Compound	Case	Functional	Remark	Result
gaseous SnEt2Cl2	name: dichlorodiethyltin	ωB97M-V//ωB97X-D3(BJ)	not checked against measurements	IP_vert 9.86 eV; adiabatic ionisation energy 9.10 eV; adiabatic electron affinity (AEA) 1.12 eV; vertical detachment energy (VDE) of the anion 2.78 eV
gaseous BMe2(NMe3)	name: dimethyl(trimethylamine)boron	r2SCAN-D4//ωB97X-D3(BJ)	not checked against measurements	IP_vert 5.25 eV; adiabatic ionisation energy 4.35 eV